{"formula": "Al2Cd2InScO8", "sg": "Pm", "xc": "r²SCAN", "remark": "doubtful: it includes the strain energy of another functional's geometry", "energy of mixing ΔE_mix (reference states: ScCdAlO4 and InCdAlO4, both in space group R3m) [meV atom⁻¹]": 10.82}